{"compound": "clean Si(001)-(2×1) surface, ε_xx = ε_yy = +3.0%", "system": "neutral S atom on Si's site, surface supercell of 2.51 nm²", "method": "r²SCAN+rVV10", "remark": "a bare dimer is flat rather than buckled in some state; on this stretched face a flat dimer may be lower; the reference's carrier lies at the surface, so it depends on that one's depth", "bond-averaged d(S–host) for S in the surface atomic layer [Å]": 2.36, "mean host–S bond length for substitutional S in the third atomic layer under a dimer row [Å]": 2.38}